Calculated properties

CO on defective single-layer MoS2 (unsupported), with 1 in 16 S sites of the top S layer vacant, molecular adsorption, coverage 0.72 nm⁻²; rev-vdW-DF2//r2SCAN+rVV10 (remark: not checked against measurements; its spin isn't that in which it was relaxed; not fully relaxed); Ead (negative values indicate attraction to the surface) -1.02 eV